Computed values

DFT-r2SCAN predicts that NaTaWN4 in Pna21 has an enthalpy of formation of -0.8 eV/atom.
r²SCAN+rVV10 predicts that ScNbSe4 in P1 has an enthalpy of formation of -1.3 eV/atom.
DFT-r2SCAN predicts that AlCu₂Ti₃ in Fd3̄m has an enthalpy of formation of -0.2 eV/atom.
DFT-HSE06 predicts that Al₂MnO₅ in C2/c has an enthalpy of formation of -2.6 eV/atom.
DFT-r2SCAN predicts that Zr2CoN in Cmcm has an enthalpy of formation of -1.0 eV/atom.
r²SCAN+rVV10 predicts that Au₂O₃Sn₂ in P2₁/c has an enthalpy of formation of -1.2 eV/atom.
DFT-r2SCAN predicts that BMnPt₂ in Cmcm has an enthalpy of formation of -0.3 eV/atom.
r²SCAN+rVV10 predicts that BiHfO₅Y in P2₁/c has an enthalpy of formation of -3.1 eV/atom.